ScTi2Zn6 in P6/mmm, hexagonal by PET-MAD-S 1.6 (machine-learned potential) => cell volume per atom 15.5 A^3/atom
Li4Mg4Bi3As in P-43m by PBEsol => ρ_calc 4.781 g/cm^3, avg. NN distance rNN 2.791 Å, unit cell dimension a 6.598 Å, average distance from As to its 8 nearest neighbors 2.767 Å, average distance from Bi to its 8 nearest neighbors 2.888 Å
Hf2Mn3Ge in R-3m, rhombohedral, neutral point defect V_Mn, 24-site supercell by PBEsol (remark: doubtful: the cells may be in different spin or electronic states, so their differences needn't come from the stated change) => spin polarization around the Fermi energy 2.31 %, net spin magnetization integrated over the cell 1.474 μ_B, largest local magnetic moment (spin contribution) 1.082 μ_B
MnIr4Ga3 in I4/mmm, tetragonal by PBEsol+DMFT => maximum PM-phase persistent d-shell moment 3.826 μ_B, largest instantaneous d-shell magnetic moment 3.946 μ_B
Hf2CuGa in Fm-3m, cubic, (110) face, 9.2 Å thick by r2SCAN+D3(BJ)+SOC => E_vac − EF 4.27 eV
Ga4AlP3Sb2 in Cm, monoclinic, (010) face, 6.1 Å thick by HSEsol+SOC => theoretical minimum direct energy gap 1.065 eV
SiSn in P2/m, neutral Si vacancy (site 3 of 3), 24-atom cell by HSE06 => DOS within ~0.4 eV of EF 0.183 states/eV per atom
GaAlNP in Cm, monoclinic, point defect Sb_P (site 2 of 3), substituted fraction x = 1/9 by HSE06 (remark: doubtful: it includes the strain energy of another functional's geometry) => ΔE_sub 2.71 eV
Mg2Ag2In, (100) film, about 8 Å thick (on the ordered crystal's own axes), with Cu for the outermost Ag by HSE06 => E_vac − EF 3.76 eV
TbHO2 in P21/m, (010) surface, 3.6 Å film by HSE06 => largest local magnetic moment (spin contribution) 5.880 μ_B
Y4ScS4 in I4/m, tetragonal by HSE06 (remark: doubtful: it includes the strain energy of another functional's geometry) => ΔHf -1.93 eV/atom
InGaSe3 in Cc, monoclinic, (010) face, 11.9 Å thick by HSE06 => IP 6.42 eV
monoclinic ZnWO4, point defect Sc_Zn, dopant: Sc, 25% by mTASK => net spin magnetization integrated over the cell 1 μ_B, largest local magnetic moment (spin contribution) 0.438 μ_B
ScTi5Co6 in C2/m, monoclinic, point defect Hf_Ti (site 2 of 3), substituted fraction x = 1/10 by r2SCAN => DOS within ~0.4 eV of EF 0.522 states/eV per atom, spin polarization around the Fermi energy 60.34 %, largest local magnetic moment (spin contribution) 1.393 μ_B
Mg2Zn2Al in P4/mbm, tetragonal, (100) face, 16.5 Å thick by LDA => E_vac − EF 3.93 eV
Pu2Pd2In in P4/mbm, tetragonal, (100) face, 11.1 Å thick by HSE06 (remark: not the ground state) => magnetization M 2.15 μB per atom
TaSi2 in P3112, trigonal, point defect Ge_Ta, substituted fraction x = 1/9 by LDA (remark: doubtful: the average over energy may be far from the value at the Fermi level itself, and can even change the other way) => DOS within ~0.4 eV of EF 0.305 states/eV per atom
β-Ge3N4 in P63/m, hexagonal, point defect Zn_Ge, substituted fraction x = 1/18 by HSE06 (remark: doubtful: it includes the strain energy of another functional's geometry) => ΔE_sub 4.18 eV
Pb2SnSe3 in Cmmm, (010) surface, 9.1 Å film by WC => IP 4.17 eV
TaFe2Al in P4/mmm, neutral Ta-on-Al antisite, 32-atom cell by LDA => largest local magnetic moment (spin contribution) 0.001 μ_B
MgIn2GeO6 in R3, rhombohedral, neutral point defect Mg_In (site 1 of 2), 40-site supercell by r2SCAN+D3(BJ)-ATM => theoretical widest DOS gap near the Fermi level EF 2.883 eV, theoretical E_gap (HOMO-LUMO) 0.000 eV
Si35C33O2 in P3, trigonal, far configuration by r2SCAN => unit cell dimension a 8.148 Å, unit-cell edge length c 12.61 Å, shortest O–O distance 5.100 Å
Sr2CaP2O8 in R-3m, Ge substituting for P, 1 in 8 by r2SCAN => unit cell dimension a 5.391 Å, unit-cell edge length c 19.54 Å, average bond length at the dopant site (4 nearest neighbors) 1.738 Å, relative change in volume per atom 1.734 %
TaRuNiCu in Pmmm, orthorhombic, point defect Ti_Ta, substituted fraction x = 1/8 by HSEsol => DOS within ~0.4 eV of EF 0.168 states/eV per atom
La2FePdO6 in R-3, rhombohedral by r2SCAN+rVV10 (remark: not the ground state) => DOS within ~0.2 eV of EF 0.203 states/eV per atom, spin polarization around the Fermi energy -100 %, largest local magnetic moment (spin contribution) 3.720 μ_B
Ir3Zn2Ga in Cmmm by PBEsol => cell volume per atom 13.5 A^3/atom
Rb2SnZn2Te4 in C2/m, monoclinic, (010) face, 4.4 Å thick by HISS+SOC => theoretical minimum direct energy gap 2.226 eV
TiIrAl3 in Pm-3m, cubic, neutral point defect B_i, 30-site supercell by v2-sregTM => DOS within ~0.4 eV of EF 0.734 states/eV per atom, spin polarization around the Fermi energy 30.79 %, net spin magnetization integrated over the cell 5.921 μ_B, largest local magnetic moment (spin contribution) 0.665 μ_B
Pu2O3 in P-3m1, trigonal, (10-11) face, 8.5 Å thick by PBEsol => magnetization M 2.00 μB per atom
Ir2Ni3Cu3Al8 in P4mm, tetragonal, point defect Zn_Cu (next to 8 Al, 1 Cu and 5 Ir), substituted fraction x = 1/6 by HSE06 => ΔE_sub 0.72 eV
MgPbP2 in I-42d, tetragonal by HSE06 => ρ_calc 4.649 g/cm^3, avg. NN distance rNN 2.559 Å, unit cell dimension a 5.952 Å, unit-cell edge length c 11.84 Å, average distance from Pb to its 4 nearest neighbors 2.599 Å
Ti4In in Immm, orthorhombic by PBEsol => ΔHf -0.10 eV/atom